Calculated properties

crystal & symmetry & functional & electron band mass [m₀] \\
\hline
BiSbSe$_3$ & C2/m & r²SCAN+rVV10 & 0.13 \\